Computed values

According to HSE06 on r²SCAN geometries, an H atom (of a hydroxyl; nearest O at 0.980 and 1.85 Å; its O has Zn at 2.03 Å (which has 4 O), Zn at 2.09 Å (4 O), In at 2.15 Å (5 O)) at interstitial H (charge +1; as a hydroxyl; nearest metals Zn at 2.4 Å, In at 2.5 Å, Zn at 2.8 Å, Zn at 2.9 Å and Ga at 3.2 Å) in low-density amorphous InGaZnO4 (4.75 g/cm³) (remark: such values missed their lab check, which had only other elements; a learned potential made the glass; includes a lasting rearrangement of the glass) has a quadrupolar coupling C_Q(²H) of 0.252 MHz and a quadrupole asymmetry parameter η of 0.06.